First-principles data

Within r2SCAN+rVV10 with HSE06 band edges, KErS$_2$ (0001) covered by Tl$_2$O (0001) (remark: 4f levels left out) is found to have a valence offset (film less substrate) of -0.894 eV and a conduction offset (film less substrate) of -3.13 eV.

AgInTe$_2$ (110) contacted by LaZn (110) was studied in r2SCAN+rVV10 with HSE06 band edges (remark: this method failed a lab check: a barrier's change between two metals on one substrate), where its electron barrier equals -0.146 eV and its hole barrier equals 0.943 eV.

Within r2SCAN+rVV10 with HSE06 band edges, SrSe (100) covered by Sr$_4$P$_2$O (101), lattice match 2 is found to have a valence offset (film less substrate) of 1.61 eV and a conduction offset (film less substrate) of 0.577 eV.

AlInAs$_2$ (100) [zincblende (110)] deposited on NaAlF$_4$ (010) was studied in r2SCAN+rVV10, where its work of separation equals 0.195 J/m², its shortest distance across equals 3.16 Å and its interface dipole equals 0.251 eV.

P63/mmc MoS2(0001) on P63/mmc YCuO2(11-20) was studied in r2SCAN+rVV10 with HSE06 band edges, where its valence offset (film less substrate) equals -0.240 eV and its conduction offset (film less substrate) equals -2.72 eV.

Within r2SCAN+rVV10, WSi$_2$ (001) deposited on ZnSnSb$_2$ (100) is found to have a shortest distance across of 2.49 Å and an interface dipole of 0.162 eV.

Within a dielectric-dependent hybrid + spin-orbit coupling, a LaAl$_{0.25}$Sc$_{0.75}$O$_3$/SrHf$_{0.5}$Ge$_{0.5}$O$_3$ heterostructure, pseudomorphic on KTaO$_3$(001) (remark: this method failed a lab check: barrier for electrons) is found to have an electron barrier from the first layer into the second of 0.252 eV.

Within r2SCAN+rVV10, La$_2$O$_2$Te (103) deposited on RbH (110) is found to have a work of separation of 0.606 J/m², a shortest distance across of 2.42 Å and an interface dipole of 1.86 eV.

NaNO$_3$ (10$\bar{1}$1) deposited on Sr$_3$BiN (110) was studied in r2SCAN+rVV10, where its work of separation equals 0.707 J/m², its shortest distance across equals 2.27 Å and its interface dipole equals 1.05 eV.

Within r2SCAN+rVV10 with HSE06 band edges, RbDyO$_2$ (10$\bar{1}$4) contacted by Sc$_3$InN (110) (remark: this method failed a lab check: a barrier's change between two metals on one substrate; 4f levels left out) is found to have an electron barrier of 0.811 eV and a hole barrier of 4.23 eV.

CH on HfS2 was studied in HSE06 with r2SCAN's spin-orbit shift (remark: unreliable, as it has next to no gap), where its computed lower sheet's gap equals 2.01 eV and its computed upper sheet's gap equals 4.32 eV.

Within DFT-r2SCAN, tetragonal Mn$_2$FeAl$_3$ (#123) (non-spin-polarized) is found to have a volume of 11.9 Å³ per atom.